DFT-r2SCAN gives V7Mo2 intermetallic [C2/m] (external pressure of 2 GPa) a d_max from V to its first coordination shell of 3.042 Å and a ΔV/V of -0.932 %.
r2SCAN+SOC predicts that Ti2Nb2IrCu intermetallic [P4/mmm] has an atomic volume of 16 Å3/atom.
DFT-PBEsol predicts that MgNbCu2 [Fm-3m] has an average DOS within approximately ±0.2 eV of the Fermi level of 0.544 states/eV per atom, a mean magnitude of the group velocity on the Fermi surface of 4.257 10⁵ m/s, a G_Hill of 59.87 GPa, a VRH-averaged elastic modulus E of 156.4 GPa, an elastic stiffness coefficient c11 of 178.3 GPa and an elastic stiffness coefficient c12 of 113.0 GPa.
HSEsol predicts that α-tantalum hemicarbide [P-3m1] has a computed energy gap of 0.0 eV. Experiment gives it a band gap of 0 eV (a metal, no gap).
PET-OMat-S (machine-learned potential) predicts that the silver tin titanium telluride Ag2SnTiTe4 [Fmm2] has an E_f of -0.3 eV per atom.
MACE-MPA-0 (machine-learned potential) gives RuNi5 intermetallic [Amm2] ((010)-plane biaxial strain: +2.4%) an atomic volume of 12 Å3/atom.
r2SCAN+rVV10 gives CoNi7 intermetallic [Fm-3m] an average DOS within approximately ±0.2 eV of the Fermi level of 1.020 states/eV per atom, a spin polarization around the Fermi energy of -76.38 % and a maximum local spin moment of 1.956 μB.
DFT-PBEsol gives the zinc lead oxide ZnPbO3 [R-3] an energy relative to the ordered R3c structure of 25.62 meV atom⁻¹.
vdW-DF predicts that the strontium calcium gallium arsenide Sr2CaGa2As4 [C2/m] (remark: doubtful: it includes the strain energy of another functional's geometry) has an E_f of -0.9 eV per atom.
DFT-r2SCAN predicts that Au2HgSnS2Te2 [Fmm2] has a strong-absorption onset (α = 10 μm⁻¹) of 1.022 eV, a R at 589 nm of 32.17 %, an optical constant n at 589 nm of 3.015, a 589 nm extinction coefficient of 1.288, an optical constant n at 193 nm of 1.668 and a 193 nm extinction coefficient of 1.875.
DFT-r2SCAN predicts that Rh2Pt4In7Sn intermetallic [Pm] (+1.6% [100] uniaxial strain) has an average DOS within approximately ±0.4 eV of the Fermi level of 0.477 states/eV per atom, a strain energy per atom of 0.502 meV atom⁻¹ and a longitudinal stress in uniaxial tension (+) or compression (−) of 0.499 GPa.
DFT-PBEsol gives TeSe3O [P1] a computed energy gap of 1.0 eV.